First-principles data

PBEsol run on AgCuAl2Te4 [I-42m] finished: V/N = 28.3 A^3/atom